Simulation summary

## α-Ga2O3 (R-3c) with W on 6.25% of the Ga sites (2.6×10²¹ cm⁻³), periodic array of neutral dopants, at the undoped r2SCAN lattice, no spin-orbit coupling
r2SCAN results
remark: not checked against measurements
theoretical centroid of the majority-spin W d-derived in-gap level, measured from the valence band maximum: 3.61 eV
theoretical bottom of the W d level in the majority-spin channel within the bandgap, relative to the valence band maximum: 3.54 eV
theoretical E_top of the majority-spin W d gap level − E_VBM: 3.73 eV
occupation of the majority-spin W d level in the band gap: 100 %
W contribution to the W d level within the band gap, majority-spin channel: 78 %